Sc4Ni5Zn (P4/mmm, no. 123), (110) surface plane, slab thickness = 6.6 Å by r2SCAN -> surface formation energy 1.44 J m⁻²
La2BiTe (I41/amd, no. 141) by r2SCAN -> DOS within ~0.4 eV of EF 0.506 states/eV per atom
Mg2ZnCd3Se4Te2 (Cm) by MACE-MPA-0 (machine-learned potential) -> transverse wave speed cT in a polycrystalline solid 1.847 km/s, θD from elastic constants 198.2 K
Pt2Al (Fm-3m) by HISS -> DOS within ~0.4 eV of EF 0.226 states/eV per atom
ordered Mg0.75Zn0.25O (P-43m, no. 215), neutral V_Zn defect, 32-atom host supercell by PBEsol+D3(BJ) -> total spin magnetic moment of the cell 2 μB, maximum atom-resolved spin moment 0.215 μB
In4Ga4Se7Te (Pm), Hg substituting for In (site 1 of 4), 1 in 8 by GAM (remark: doubtful: it includes the strain energy of another functional's geometry) -> energy of substitution 1.30 eV
NaTl2AlF6 (Fm-3m) by r2SCAN -> mean atomic volume 14.3 Å³/atom
Ba2AuCuAs2 (P-6m2), (11-20) surface, 11.0 Å film by r2SCAN -> E_vac − E_VBM 3.34 eV
Mo2Pd10CuAg3 (Amm2, no. 38) by r2SCAN+SOC (remark: doubtful: it includes the strain energy of another functional's geometry) -> alloy formation enthalpy from the I4/mmm parent compounds MoPd5Ag2 and MoPd5Cu2 13.99 meV/atom
CdNiF4 (Cmmm, no. 65), (100) surface plane, slab thickness = 10.4 Å by r2SCAN -> maximum atom-resolved spin moment 1.758 μB
Nb3NiSe6 (P6322, no. 182), Co_Ni defect, substitution level 1/4 by BEEF-vdW (remark: not the ground state) -> DOS within ~0.4 eV of EF 0.585 states/eV per atom, DOS spin polarization near EF 1.36 %, total spin magnetic moment of the cell 7.085 μB, maximum atom-resolved spin moment 1.804 μB
MoAl (Fd-3m), (001) surface, 4.6 Å film by r2SCAN+SOC -> vacuum work function 3.98 eV
WMo2S5Te, neutral V_S defect (site 2 of 5) in a sheet, 27-atom host supercell by HSE06 (remark: doubtful) -> E_vac − E_VBM 5.27 eV
ordered Ba0.5Sr0.5CaZnN2 (Amm2, no. 38) by SevenNet-0 (machine-learned potential) -> maximum phonon frequency at Γ (simulation cell) 637.1 cm-1, alloy formation enthalpy from the I4mm parent compounds SrCaZnN2 and BaCaZnN2 11.09 meV/atom
CaTiIrGa (F-43m, no. 216) by PET-OMat-S+D3(BJ) (machine-learned potential) -> bulk modulus B 133 GPa
Fe6Ga (R-3m) by PET-OMat-S (machine-learned potential) -> mean atomic volume 11.7 Å³/atom
ZnO2 (Pa-3), Cd substituting for Zn, 1 in 16 by r2SCAN+D4 -> energy of substitution 0.97 eV
FePd4Ni3 (C2/m, no. 12), neutral Fe_Pd defect (next to 3 Fe, 5 Ni and 4 Pd), 32-atom host supercell by PBEsol -> mean outward relaxation of the nearest neighbours around the defect -0.047 angstrom, largest displacement of a host atom 0.109 angstrom
Pt2Si3 (P63/mmc, no. 194) by PBEsol -> DOS within ~0.4 eV of EF 0.284 states/eV per atom
Mg2NiO3 (P-3m1, no. 164), (11-20) surface plane, slab thickness = 6.0 Å by HISS -> E_vac − E_VBM 5.75 eV
YRhGa (Pnma, no. 62), (010) surface plane, slab thickness = 4.3 Å by r2SCAN -> surface formation energy 1.43 J m⁻²
CsNa2Bi (Fm-3m, no. 225) by HSE06 (remark: doubtful: it includes the strain energy of another functional's geometry) -> heat of formation -0.39 eV per atom
Tl2HgSe2 (P21/c, no. 14), neutral Hg_i defect, relative to the pure elements, supercell of 30 atoms by GAM (remark: doubtful: it includes the strain energy of another functional's geometry) -> energy of formation 1.87 eV
Sr2Pt4GaAl3 (C222), La substituting for Sr, 1 in 6 by PBEsol -> cell parameter a 6.187 angstrom, b lattice parameter 6.234 angstrom, cell length c 10.04 angstrom, average nearest-neighbor distance at the 18-coordinate dopant site 3.380 angstrom, lattice volume change on a per-atom basis -0.292 %